First-principles data

crystal  symmetry  theory  remark  highest phonon wavenumber at q = 0 (without LO–TO splitting) [cm^-1]
CaLi5  P6/mmm  LDA  without LO-TO splitting  408